First-principles data

PBEsol predicts that Sc2MoB6 (P6/mmm, No. 191) has a C33 of 400.3 GPa, a C44 of 244.6 GPa, a Poisson's ratio from the Hill-averaged bulk and shear moduli of 0.135, an isotropic aggregate VP of 10.48 km/s, a polycrystalline transverse sound velocity of 6.808 km/s and a Debye temperature derived from elastic moduli of 1062 K.